First-principles data

Within r2SCAN+rVV10, rhombohedral AlF3 (01-12) covered by C15 MgCu2 (100) (remark: this method failed a lab check: work of separation) is found to have an ideal work of separation of 0.885 J/m^2.
Within r2SCAN+rVV10, monoclinic TaAs2 (20-1) covered by tetragonal Zr9S2 (001) is found to have an ideal work of separation of 3.50 J/m^2, a minimum interfacial distance of 2.56 Å and a contact potential V_c of -1.51 eV.
Within r2SCAN+rVV10, orthorhombic PdSe2 (001) covered by c-BN (100) is found to have an ideal work of separation of 0.494 J/m^2, a minimum interfacial distance of 2.17 Å and an interface dipole (ID) of 0.605 eV.
Hf (0001) bonded to polar orthorhombic hafnia-type HfO2 (100) was studied in r2SCAN+rVV10 (remark: this method failed a lab check: a work of adhesion's change between two substrates), where its ideal work of separation equals 2.50 J/m^2, its W_ad (capped at 2γ_metal) equals 2.50 J/m^2 and its Young–Dupré contact angle equals 81.1 degrees.
Within r2SCAN+rVV10, monoclinic SrNb2O6 (010) covered by orthorhombic BaTiO3 (010) is found to have an ideal work of separation of 2.06 J/m^2, a minimum interfacial distance of 1.93 Å and an interface dipole (ID) of -0.0801 eV.
trigonal PtSe2 (0001) covered by trigonal SiTe2 (0001) was studied in r2SCAN+rVV10, where its ideal work of separation equals 0.333 J/m^2, its minimum interfacial distance equals 3.72 Å and its contact potential V_c equals -0.0283 eV.
tetragonal TlAlF4 (001) covered by cubic TaC (100) was studied in r2SCAN+rVV10 (remark: this method failed a lab check: work of separation), where its ideal work of separation equals 0.342 J/m^2.
Within r2SCAN+rVV10, hexagonal ScB2 (10-11) covered by hexagonal AlB2 (0001) is found to have an ideal work of separation of 3.27 J/m^2, a minimum interfacial distance of 1.81 Å and a contact potential V_c of 2.22 eV.